formula & space group & system & theory & remark & effective mass of electrons [m0] \\
\hline
chalcopyrite zinc tin phosphide & I$\bar{4}$2d & - & DFT-PBE & - & 0.07 \\
Na$_{5}$LiS$_{6}$ & Amm2 & +2.4% biaxial strain parallel to (010), zero out-of-plane strain & DFT-PBE & - & 0.37 \\
lead titanium oxide & Imma & - & DFT-r2SCAN & doubtful & 0.73 \\
Ca$_{2}$Mg$_{4}$SbBi$_{3}$ & Cm & - & DFT-PBE & doubtful & 0.06 \\